{"compound": "uncovered (111) face of platinum", "system": "Ti atom (in Cl2Ti; bonded to 2 Cl, and to 4 Pt of the surface) of the adsorbed product of the step TiCl3* → TiCl2* + Cl* (earlier: TiCl4 dissociates at its bond to Cl), coverage 0.94 per nm²", "method": "r2SCAN+rVV10", "remark": "the program warned about the relaxation's electronic state; the product may have lower forms", "Ti–Cl bond length [Å]": 2.22, "length of the shortest bond from titanium to surface platinum [Å]": 2.39, "d_max(Ti–Pt) to the surface [Å]": 3.10, "height above the topmost non-hydrogen atom of the adsorbate-free surface [Å]": 2.0}